Calculated properties

Crystal	Functional	Remark	Bond dissociation energy at 0 K [eV]
the gas-phase dissociation ReI4 → ReI3 + I	ωB97M-V//ωB97X-D3(BJ)	not checked against measurements	1.94